Q: What does r2SCAN+SOC give for Ta2NbW3 (space group #12)?
A: The average DOS within approximately ±0.4 eV of the Fermi level is 0.730 states/eV per atom.

Q: What does PBEsol give for a neutral Pu vacancy (4-fold site) in Pu3Al (space group P4mm) (32-atom cell)?
A: The average DOS within approximately ±0.4 eV of the Fermi level is 2.467 states/eV per atom, the spin polarization P close to the Fermi level is 2.97 %, the cell spin magnetic moment is 6.269 μ_B and the largest on-site spin moment is 4.317 μ_B.

Task: estimate the LDA result for MoReS3Se (space group P2/m).
Answer: average DOS within approximately ±0.4 eV of the Fermi level 0.437 states/eV per atom

Q: What does PBEsol give for CaZnIn4 (space group Cmcm) (remark: doubtful)?
A: The average DOS within approximately ±0.4 eV of the Fermi level is 0.363 states/eV per atom.

Task: estimate the LDA result for Sb substituting for Ni (SbNi) in L12 Ni3Ge (space group #221) (4.17% Sb doping).
Answer: average DOS within approximately ±0.4 eV of the Fermi level 0.640 states/eV per atom

Q: What does r2SCAN+rVV10 give for BaRu2AsP (space group #107)?
A: The average DOS within approximately ±0.4 eV of the Fermi level is 0.347 states/eV per atom.

Task: estimate the HSE06 result for RuFeIr4 (space group Pmmm).
Answer: average DOS within approximately ±0.4 eV of the Fermi level 0.697 states/eV per atom, spin polarization P close to the Fermi level -6.03 % and largest on-site spin moment 3.491 μ_B

Task: estimate the HSE06 result for Bi substituting for W (BiW) (site 1 of 2) in TaW2MoP4 (space group #156) (1 of 8 replaced).
Answer: average DOS within approximately ±0.4 eV of the Fermi level 0.303 states/eV per atom

Q: What does vdW-DF3-opt2 give for Zn4Cd3InGa4 (space group #107)?
A: The average DOS within approximately ±0.4 eV of the Fermi level is 0.366 states/eV per atom and the enthalpy of mixing ΔH_mix from the P4/nmm end members ZnInGa and ZnCdGa is 2.156 meV/atom.

Task: estimate the r2SCAN result for Ba2SrMnO6 (space group #225).
Answer: average DOS within approximately ±0.4 eV of the Fermi level 0.742 states/eV per atom, spin polarization P close to the Fermi level 81.49 % and largest on-site spin moment 2.053 μ_B

Task: estimate the PBEsol result for the neutral Te self-interstitial (Te_i) in Hf3PTe3 (space group #11) (28-atom host supercell).
Answer: average DOS within approximately ±0.4 eV of the Fermi level 0.395 states/eV per atom

Task: estimate the HSE06 result for Ga substituting for Al in Ca2Cu4Zn3Al (space group P-4m2) (1 in 4) (remark: doubtful: the cells may differ in a second way, such as a distortion that only some of them made, so their differences needn't come from the stated change).
Answer: average DOS within approximately ±0.4 eV of the Fermi level 0.374 states/eV per atom

Q: What does MS-B86bl give for As substituting for Ge (AsGe) (site 2 of 3) in Ca2ZrPt3Ge4 (space group #115) (25% As doping)?
A: The average DOS within approximately ±0.4 eV of the Fermi level is 0.415 states/eV per atom.

Q: What does r2SCAN+SOC give for Au3AgSn3 (space group #148)?
A: The average DOS within approximately ±0.4 eV of the Fermi level is 0.342 states/eV per atom.

Q: What does PBEsol give for Fe5Si3 (space group #65)?
A: The average DOS within approximately ±0.4 eV of the Fermi level is 0.588 states/eV per atom, the spin polarization P close to the Fermi level is 24.85 %, the largest on-site spin moment is 2.523 μ_B, the magnetocrystalline anisotropy energy (MAE, easy axis positive) is -0.012 meV/atom, the magnetocrystalline anisotropy constant K (K > 0 for an easy axis) is -0.186 MJ/m³ and the orbital magnetic moment of the most magnetic element is 0.008 μ_B.
Measurements on Fe5Si3 (Mn5Si3 type, P63/mcm) find an ordered moment of 1.55 μB (for Fe, other of two inequivalent Fe sites).

Task: estimate the SCAN result for neutral Mg on the In site (MgIn) in Mg5In (space group #65) (36-atom host supercell).
Answer: average DOS within approximately ±0.4 eV of the Fermi level 0.435 states/eV per atom

Q: What does r2SCAN+SOC give for neutral Ge on the Ta site (GeTa) in YTaGe (space group #139) (30-atom host supercell)?
A: The average DOS within approximately ±0.4 eV of the Fermi level is 0.740 states/eV per atom.

Q: What does r2SCAN give for Ge substituting for Si (GeSi) in Pd2Si (space group #129) (1 of 8 replaced)?
A: The average DOS within approximately ±0.4 eV of the Fermi level is 0.172 states/eV per atom.

Q: What does HSE06 give for a neutral missing N atom (VN) (next to 2 Sc and 4 Zr) in Sc3Zr5N8 (space group #166) (32-atom host supercell)?
A: The average DOS within approximately ±0.4 eV of the Fermi level is 0.207 states/eV per atom.

Q: What does v2-sregTM give for Hf2TiRh2NiAl3 (space group #38)?
A: The average DOS within approximately ±0.4 eV of the Fermi level is 0.505 states/eV per atom.

Task: estimate the r2SCAN+SOC result for Si substituting for Ge in Ba5Ge2Bi (space group Fmmm) (1 in 8).
Answer: average DOS within approximately ±0.4 eV of the Fermi level 0.439 states/eV per atom

Task: estimate the HSE06 result for neutral Mo on the Ru site (MoRu) in Nb2MoRu (space group #123) (32-atom host supercell).
Answer: average DOS within approximately ±0.4 eV of the Fermi level 0.334 states/eV per atom

Task: estimate the HSE06 result for Sc3GeN (space group #63).
Answer: average DOS within approximately ±0.4 eV of the Fermi level 0.450 states/eV per atom

Task: estimate the HSE03 result for CuHf2Bi3 (space group #115).
Answer: average DOS within approximately ±0.4 eV of the Fermi level 0.458 states/eV per atom

Task: estimate the r2SCAN result for Zn substituting for Al (ZnAl) in FeAlSi (space group #107) (1 of 9 replaced).
Answer: average DOS within approximately ±0.4 eV of the Fermi level 0.138 states/eV per atom, spin polarization P close to the Fermi level 96.88 %, cell spin magnetic moment 8 μ_B and largest on-site spin moment 1.147 μ_B

Q: What does TM give for CaNi3Si2 (space group #191)?
A: The average DOS within approximately ±0.4 eV of the Fermi level is 0.555 states/eV per atom.

Q: What does AM05 give for SrMn2Ge2 (space group #139)?
A: The average DOS within approximately ±0.4 eV of the Fermi level is 0.798 states/eV per atom, the spin polarization P close to the Fermi level is -17.85 % and the largest on-site spin moment is 3.312 μ_B.

Q: What does TM give for Sr6RhPt (space group #163)?
A: The average DOS within approximately ±0.4 eV of the Fermi level is 0.651 states/eV per atom.

Q: What does optB88-vdW give for Ta substituting for Zr (TaZr) in YZr3N4 (space group #221) (1 of 12 replaced)?
A: The average DOS within approximately ±0.4 eV of the Fermi level is 0.308 states/eV per atom.

Q: What does HISS give for Ti3VC3 (space group #63)?
A: The average DOS within approximately ±0.4 eV of the Fermi level is 0.303 states/eV per atom.

Q: What does PBEsol give for Ta substituting for vanadium (Ta_V) in V2Pd9Al (space group #123) (1 of 8 replaced)?
A: The average DOS within approximately ±0.4 eV of the Fermi level is 0.749 states/eV per atom, the spin polarization P close to the Fermi level is 53.16 %, the cell spin magnetic moment is 5.25 μ_B and the largest on-site spin moment is 0.992 μ_B.

Q: What does LDA give for CoPtNi3Al3 (space group #38)?
A: The average DOS within approximately ±0.4 eV of the Fermi level is 0.688 states/eV per atom.